First-principles data

## trigonal Mo1 S1 Se1 (P-3m1, trigonal), molybdenum-site vacancy (V_Mo)
r²SCAN+rVV10 with HSE06 band edges results
transition level above valence band (+1/0): 0.01 eV
transition level below conduction band (+1/0): 1.25 eV
transition level above valence band (0/-1): 0.38 eV
transition level below conduction band (0/-1): 0.88 eV
transition level above valence band (-1/-2): 0.85 eV
transition level below conduction band (-1/-2): 0.41 eV

## RbV3O8 (P21/m), (001) surface, ending in Rb over 2 O, from the bulk band edges
r2SCAN results
electron affinity: 3.76 eV

## hexagonal Mg3 Pd2 Ru1 Sn3 (P-62m, hexagonal), (10-10) slab, Mg termination above Pd
r2SCAN results
outer atoms move out from slab middle (Mg): 0.03 Å

## tetragonal Mn1 Pd5 S1 (P4/mmm, tetragonal), (0 0 1) slab, half a plane of S termination above 2 Pd
r2SCAN results
work function: 5.31 eV

## monoclinic ordered Hf0.5Zr0.5Se2 (C2/m, monoclinic)
r²SCAN+rVV10 results
layer ionisation energy: 5.94 eV
layer electron affinity: 5.10 eV
layer thickness between outermost nuclei: 3.13 Å
layer strain when freed: 0.0 %
layer spacing in the crystal: 6.35 Å
shortest contact between layers: 3.89 Å

## trigonal O6 Pb1 Sb1 V1 (P312, trigonal), lead-site vacancy (v_Pb)
r²SCAN with HSE06 band edges results
remark: further charges may be stable; The perfect crystal gains by a distortion that a defect or a carrier set off in another calculation, so it is probably unstable at 0 K, and these numbers are for the undistorted form
transition level above valence band (+2/-2): 0.33 eV
transition level below conduction band (+2/-2): 1.28 eV

## c-In2O3, magnesium substitutional on indium (Mg_In)
HSE06 results
remark: the host may rearrange around Mg_In(+1); shallow levels aren't counted
highest stable charge: 1 e

## orthorhombic MnNiGe, (2 1 0) slab, Ge termination above Mn
r2SCAN results
tensile surface stress averaged over directions: 1.8 N/m

## monoclinic Cd1 Cu2 S1 Se3 Sn1 (Cm, monoclinic), antimony substitutional on tin (Sb_Sn), in the growth that favours it most
r²SCAN with HSE06 band edges results
formation energy with Fermi level at valence band top (charge +1): 0.25 eV
formation energy with Fermi level at valence band top (charge 0): 0.87 eV
formation energy with Fermi level at valence band top (charge -1): 1.84 eV

## monoclinic C1 P2 Sc6 Se3 (C2/m, monoclinic), (1 0 0) slab, ScPSe termination above Sc
r2SCAN results
tensile surface stress averaged over directions: 1.7 N/m

## orthorhombic Bi3 O7 Pd1 (C222_1, orthorhombic)
r2SCAN results
volume: 14.0 Å³ per atom

## monoclinic O12 Sc1 Y7 (C2/c, monoclinic), (1 1 0) slab, YO2 termination above Y2O2, from the bulk band edges
HSE06 results
electron affinity: 0.44 eV

## monoclinic O2 Te1 (C2/c, monoclinic), chlorine substitutional on oxygen (Cl_O), in the growth that favours it most
r²SCAN+rVV10 with HSE06 band edges results
remark: further charges may be stable
formation energy with Fermi level in mid gap: 1.88 eV

## tetragonal ordered CuIn0.5Ga0.5S2 (I-4, tetragonal), copper diffusion via vacancies, ion charge: 1, path: the easiest
r²SCAN on a learned potential's paths results
migration barrier: 1.09 eV

## monoclinic Ag2 Ge1 Hg1 S2 Te2 (C2, monoclinic), hydrogen interstitial defect (H_i)
r²SCAN+rVV10 with HSE06 band edges results
transition level above valence band (+1/0): 0.85 eV
transition level below conduction band (+1/0): 0.01 eV

## monoclinic H2 O14 Pd1 S4 (P2_1/c, monoclinic), (0 0 1) slab, O termination above O and O
r²SCAN+rVV10 results
outer atoms move out from slab middle (O): 0.01 Å